Computed values

With rev-vdW-DF2, we obtain for the reaction Mo(PhEt)2* → Mo(cyclo[C(CHCH3)CHCHCHCHCH])(PhEt)* + H* on Mo(110) precovered with 0.6 PhEt per nm² (1.75 nm² cell, PhEt: ethylbenzene) (remark: this method missed its lab check on clean surfaces' barriers) an activation barrier from the adsorbed reactant of 0.18 eV and an energy of the transition state less that on the clean surface, both relative to the gas of 0.10 eV.

With r2SCAN+rVV10//rev-vdW-DF2, we obtain for the reaction RuO(tmm)* → RuO* + tmm* on Ru(0001) (tmm: trimethylenemethane) (remark: the same calculation in rev-vdW-DF2 missed its lab check) an activation barrier from the adsorbed reactant of 0.87 eV.

With r2SCAN+rVV10//rev-vdW-DF2, we obtain for the reaction cyclo[CH2CHCHCHCHCH]* → C6H6* + H* on Al-terminated RuAl(100) (remark: the same calculation in rev-vdW-DF2 missed its lab check) an activation barrier from the adsorbed reactant of 0.88 eV.

Calculations on the surface reaction SiClN(CH3)2_ads → SiN(CH3)2_ads + Cl_ads on CoSi(100), Co/Si termination with r2SCAN+rVV10//rev-vdW-DF2 (remark: the same calculation in rev-vdW-DF2 missed its lab check; the saddle has no imaginary mode on a rigid slab; an earlier saddle may be higher; the slab's lower magnetic state isn't used) yield an activation barrier from the adsorbed reactant of 0.55 eV.

Calculations on ring opening of adsorbed cyclo[CCCH(O)CHCHCH] to CHCHCHCCCHO* on Ir(211) with rev-vdW-DF2 (remark: this method missed its lab check) yield an activation barrier from the adsorbed reactant of 0.84 eV.

With rev-vdW-DF2, we obtain for the decomposition of adsorbed C5H5 to adsorbed cyclo[CCHCHCHCH] and adsorbed H over N/Ti-terminated TiN(100) (remark: this method missed its lab check) an activation barrier from the adsorbed reactant of 2.11 eV.

With r2SCAN+rVV10//rev-vdW-DF2, we obtain for Ni(CH2CHCH2)(CH2CHCH)* → Ni(CH2CHCH2)* + CH2CHCH* on Al/Ni-terminated NiAl(110) (remark: the same calculation in rev-vdW-DF2 missed its lab check; the saddle has no imaginary mode on a rigid slab) an activation barrier from the adsorbed reactant of 0.66 eV.

Calculations on the reaction SiH2Br* → SiHBr* + H* on Si-terminated tetragonal MoSi2(112) with rev-vdW-DF2 (remark: this method missed its lab check) yield an activation barrier from the adsorbed reactant of 0.63 eV.

Calculations on the reaction Al(acac)Cl* → Al(acac)* + Cl* on Al-terminated θ-CuAl2(001) (acac: acetylacetonate) with rev-vdW-DF2 (remark: this method missed its lab check; the surface itself rearranges) yield an activation barrier from the adsorbed reactant of 0.89 eV.

Calculations on PFO* → PO* + F* on Rh(111) with optB88-vdW//rev-vdW-DF2 (remark: the same calculation in rev-vdW-DF2 missed its lab check) yield an activation barrier from the adsorbed reactant of 0.84 eV.

Calculations on the reaction CH3CH(CH3)NCH* → CH3CH(CH3)NC* + H* on Ni(111) with r2SCAN+rVV10//rev-vdW-DF2 (remark: the same calculation in rev-vdW-DF2 missed its lab check) yield an activation barrier from the adsorbed reactant of 0.76 eV.

With r2SCAN+rVV10//rev-vdW-DF2, we obtain for N atom transfer from adsorbed HCN to the Si-terminated (112) surface of tetragonal WSi2, leaving CH* (remark: the same calculation in rev-vdW-DF2 missed its lab check; the surface itself rearranges) an activation barrier from the adsorbed reactant of 0.99 eV and an energy of the transition state relative to the gas-phase reactant of -0.79 eV.

With RPBE//rev-vdW-DF2, we obtain for the fragmentation of surface-bound SiI2OCH(CH2N(CH3)2)(CH3) into SiI2 and 1-dimethylamino-2-propanolate (dmap) adsorbates on NiSi2(111) with silicon termination (dmap: 1-dimethylamino-2-propoxide) (remark: the saddle has no imaginary mode on a rigid slab; a reactant or product has no intact minimum) an activation barrier from the adsorbed reactant of 0.70 eV.

With RPBE//rev-vdW-DF2, we obtain for the reaction Ru(acac)2(CO)2* → Ru(acac)(CO)2* + acac* on Ru/Si-terminated CsCl-type RuSi(110) (acac: acetylacetonate) (remark: DFT didn't follow the whole path; the reactant is unbound in this method, so this means little) an activation barrier from the adsorbed reactant of 1.29 eV.

With RPBE//rev-vdW-DF2, we obtain for the formation of Ta(HF)(NH)F3* from Ta(NH2)F4* on the N-terminated (10-11) facet of ε-phase TaN an activation barrier from the adsorbed reactant of 1.56 eV.

With r2SCAN+rVV10//rev-vdW-DF2, we obtain for the reaction NbH2Cp2* → NbHCp2* + H* on Si-terminated NbSi2(10-12) (remark: the same calculation in rev-vdW-DF2 missed its lab check) an activation barrier from the adsorbed reactant of 0.50 eV.

Calculations on the splitting of CHNH2* into NH2* and CH* on the (010) face of NiSi terminated by nickel and silicon (b the shortest axis, c the longest) with rev-vdW-DF2 (remark: this method missed its lab check) yield an activation barrier from the adsorbed reactant of 0.97 eV.

Calculations on the reaction Mo((CH3)3CN)(NH)* → Mo((CH3)3CN)* + NH* on Mo/N-terminated β-Mo2N(001) with optB88-vdW//rev-vdW-DF2 (remark: the same calculation in rev-vdW-DF2 missed its lab check; the program warned about an electronic state) yield an activation barrier from the adsorbed reactant of 1.51 eV.

With r2SCAN+rVV10//rev-vdW-DF2, we obtain for dissociation of adsorbed CHCHCH into CHCHC* and H* on Si-terminated C54 TiSi2(111) (remark: the same calculation in rev-vdW-DF2 missed its lab check) an activation barrier from the adsorbed reactant of 1.51 eV.

Calculations on H loss from cyclo[CCHCHCHCH]* to the surface, giving cyclo[CCCHCHCH]* + H*, on Al/Co-terminated CoAl(110) with rev-vdW-DF2 (remark: this method missed its lab check) yield an activation barrier from the adsorbed reactant of 0.43 eV.

With optB88-vdW//rev-vdW-DF2, we obtain for the reaction Al(Me-amd)I2* → Al(Me-amd)I* + I* on Al/Sc-terminated Al3Sc(111) (Me-amd: N,N'-dimethylacetamidinate) (remark: the same calculation in rev-vdW-DF2 missed its lab check; an adsorbate has partly split) an activation barrier from the adsorbed reactant of 0.07 eV.

Calculations on the reaction Ir(CH2CHCH2)2(CH2CHCH)* → Ir(CH2CHCH2)2* + CH2CHCH* on Si-terminated IrSi(011) (axes b < a < c) with RPBE//rev-vdW-DF2 yield an activation barrier from the adsorbed reactant of 1.08 eV.

Calculations on the cyclo[CH(SiI)CHCHCHCH](a) → Cp(a) + SiI(a) step on a TaSi2(10-12) slab with Si termination with r2SCAN+rVV10//rev-vdW-DF2 (remark: the same calculation in rev-vdW-DF2 missed its lab check; only an estimate, as no saddle converged) yield an activation barrier from the adsorbed reactant of 0.73 eV.

With RPBE//rev-vdW-DF2, we obtain for the reaction SiCl3N(CH3)2* → SiCl2N(CH3)2* + Cl* on Si-terminated MnP-type RhSi(011) (axes b < a < c) (remark: the reactant is unbound in this method, so this means little) an activation barrier from the adsorbed reactant of 0.64 eV.

Calculations on the reaction CHNH* → HCN* + H* on Cu(111) with RPBE//rev-vdW-DF2 yield an activation barrier from the adsorbed reactant of 1.28 eV.

Calculations on the reaction cyclo[CCHCHCHCH]* → cyclo[CCCHCHCH]* + H* on Al/Rh-terminated RhAl(110) with optB88-vdW//rev-vdW-DF2 (remark: the same calculation in rev-vdW-DF2 missed its lab check) yield an activation barrier from the adsorbed reactant of 0.65 eV.

With optB88-vdW//rev-vdW-DF2, we obtain for the reaction Ti(N(CH3)2)* → Ti(CH3NCH2)* + H* on Si/Ti-terminated Ti5Si3(0001) (remark: the same calculation in rev-vdW-DF2 missed its lab check; the program warned about an electronic state) an activation barrier from the adsorbed reactant of 0.04 eV.

With rev-vdW-DF2, we obtain for surface decomposition of Al(CH3)2ClF* to Al(CH3)2Cl* + F* on the Al termination of Al3Ti(110) (remark: this method missed its lab check) an activation barrier from the adsorbed reactant of 1.07 eV.

Calculations on the reaction HCO(a) → CO(a) + H(a) on Al-terminated γ-TiAl(110) with r2SCAN+rVV10//rev-vdW-DF2 (remark: the same calculation in rev-vdW-DF2 missed its lab check; the slab's lower magnetic state isn't used) yield an activation barrier from the adsorbed reactant of 0.55 eV.

With rev-vdW-DF2, we obtain for Si3H8(ads) → SiH3SiHSiH3(ads) + H(ads) on TiSi(210) (Si termination, b < c < a setting) (remark: this method missed its lab check; an adsorbate has partly split; it probably has a faster way to split) an activation barrier from the adsorbed reactant of 0.51 eV.

Calculations on the reaction WOF4* → WOF3* + F* on W(110) with r2SCAN+rVV10//rev-vdW-DF2 (remark: the same calculation in rev-vdW-DF2 missed its lab check) yield an activation barrier from the adsorbed reactant of 0.19 eV and an energy of the transition state relative to the gas-phase reactant of -3.21 eV.

With RPBE//rev-vdW-DF2, we obtain for Ir(CH2CHCH2)* dissociation to Ir* + CH2CHCH2* over Al/Ir-terminated IrAl(110) (remark: DFT didn't follow the whole path) an activation barrier from the adsorbed reactant of 1.87 eV.